Simulation summary

compound & method & remark & result \\
\hline
gas-phase oxidative addition of HCl to RuCl2(CO)2 to form RuHCl3(CO)2 & CCSD(T)//ωB97X-D3(BJ) & the same calculation in ωB97M-V missed its lab check on activation energies; its basis overbinds saddles with such heavy atoms, so the barrier is probably too low & activation enthalpy at 298 K (from separated reactants, singlet path) 56.1 kJ/mol \\
gas-phase reaction SiH3(NH2) → SiH2 + NH3 & CCSD(T)//PBE0-D3(BJ) & not checked against measurements & activation enthalpy at 298 K (one step) 305.2 kJ/mol \\